DFT results

Compound; Space group; Case; Functional; Remark; Result
bixbyite In2O3; -; Ti_In-O_i, charge +1, on the In site with 6 O at 2.13 to 2.23 Å, atom: Ti with 7 O at 1.97 to 2.15 Å, part of the defect; PBEsol ΔSCF on r2SCAN geometries; such values missed their lab check, which had only other elements; core-level Ti 2p binding-energy shift (relative to Ti on In's site at charge +1) -0.08 eV
MIM structure with a monoclinic HfO2(010) dielectric, TiN(001) electrodes and 7.5 × 10¹⁴ cm⁻² of excess O; -; "Ti atom (bonded to 4 O at 1.75 to 2.37 Å and 3 N at 2.13 to 2.39 Å; bonded to the added N; 0.9 Å outside the electrode's outer plane) at interstitial N (in the electrode's outer plane) in a stack"; r2SCAN ΔSCF; "atoms' shifts narrowly missed their lab check; one small model of the interface; includes a wider rearrangement of the stack"; core-level Ti 2p binding-energy shift (relative to the same atom without the defect) -0.04 eV
monoclinic Ga2O3; -; Ti_Ga-O_i, charge -1, on the Ga site with 6 O at 1.94 to 2.07 Å, atom: Ti with 7 O at 1.91 to 2.36 Å, part of the defect; r2SCAN ΔSCF; such values missed their lab check, which had only other elements; "core-level Ti 2p binding-energy shift (relative to Ti on Ga's site at charge +1) -1.65 eV; initial-state part of the Ti 2p shift (relative to Ti on Ga's site at charge +1) -1.61 eV; final-state (screening) part of the Ti 2p shift (relative to Ti on Ga's site at charge +1) -0.04 eV"
4H-CSi; -; Ti_Si-Va_C, 4H polytype, charge +2, on the C site with 4 Si at 1.88 to 1.90 Å and the Si site with 4 C at 1.88 to 1.89 Å, atom: Ti with 3 C at 1.99 to 2.04 Å, part of the defect; PBEsol ΔSCF on r2SCAN geometries; such values missed their lab check, which had only other elements; core-level Ti 2p binding-energy shift (relative to Ti on Si's site at charge 0) 1.24 eV
AlN; -; Ti_Al-Zr_Al, charge -2, atom: Ti with 4 N at 2.05 to 2.10 Å and 1 Zr at 2.60 Å, part of the defect; HSE06 ΔSCF on r2SCAN geometries; such values missed their lab check, which had only other elements; core-level Ti 2p binding-energy shift (relative to Ti on Al's site at charge +1) -5.95 eV
amorphous HfO2 and amorphous SiO2 between TiN(001) electrodes with 1.7 more O per nm²; -; "Ti atom (bonded to 5 N at 2.05 to 2.13 Å; 2.2 Å from the defect's centre; 4.2 Å into the electrode from the electrode's outer plane against the amorphous HfO2) at an N vacancy (4.2 Å into the electrode from the electrode's outer plane against the amorphous HfO2) in a stack"; PBEsol ΔSCF on r2SCAN geometries; "atoms' shifts narrowly missed their lab check; one small model of the interface; the stack has a lower, rebuilt form"; "core-level Ti 2p binding-energy shift (relative to the same atom without the defect) -0.29 eV; initial-state part of the Ti 2p shift (relative to the same atom without the defect) -0.33 eV; final-state (screening) part of the Ti 2p shift (relative to the same atom without the defect) 0.04 eV"
monoclinic HfO2; P21/c; Ti_i, charge 0, atom: Ti with 6 O at 2.05 to 2.62 Å and 3 Hf at 2.49 to 2.84 Å, part of the defect; PBEsol ΔSCF on r2SCAN geometries; "such values missed their lab check, which had only other elements; the ground state's spin is unsure; less sure, as charge may have moved towards the hole"; core-level Ti 2p binding-energy shift (relative to Ti on Hf's site at charge 0) -4.84 eV